DFT results

Task: estimate the PET-OMat-S (machine-learned potential) result for SnSi2 (Fm-3m) (at 3 gigapascals).
Answer: ΔH relative to Imma 593.3 meV/atom